Within r²SCAN+D3(BJ), HfPt2S3Se3 in P3m1 is found to have a computed E_gap of 0.5 eV.